First-principles data

compound; symmetry; functional; result
VTi2HfO8; P2; GGA-PBE; "lattice constant a 5.422 Å; lattice constant b 5.451 Å; lattice constant c 5.621 Å; density 5.146 g/cm³; mean distance to the nearest neighbour 1.913 Å; β of the conventional cell 118.3 °"
Ge3C5; P-43m; GFN1-xTB (tight binding); lowest optical phonon at the zone centre (negative if imaginary) 197.9 cm⁻¹